Simulation summary

ZrNi₂Si₂ (zirconium nickel silicide) (I4/mmm), Ta_Zr, site fraction 1/5; r2SCAN+rVV10+SOC; density of states within about 0.4 eV of the Fermi level: 0.568 states/eV per atom
(110)-oriented intermetallic Sr₂AgZn surface (P4/mmm), t_film = 5.4 Å; HSE12; work function: 2.50 eV
Hf₃Zr₆N (hafnium zirconium nitride) (Cmc2₁), (010) slab, t_film = 8.4 Å; DFT-r2SCAN; surface energy: 1.86 J/m2
VPdS2 (P-6m2), (11-20) surface, 6.1 Å film; HSEsol; calculated band gap: 0.00 eV
CsRbCd2P2 (P-3m1), (11-20) surface, 6.6 Å film; HISS; calculated band gap: 1.53 eV
intermetallic MgGa₂Al₂ (I4/mmm); PET-OMat-S (machine-learned potential); formation energy: -0.02 eV/atom
intermetallic Ru₂CoAl₃ (P4/mmm); DFT (LDA); density of states within about 0.4 eV of the Fermi level: 0.667 states/eV per atom
TaNb₂CrN₂ (tantalum niobium chromium nitride) (P4/nmm); MACE-MPA-0 (machine-learned potential) (remark: without LO-TO splitting); highest zone-center phonon: 556 cm-1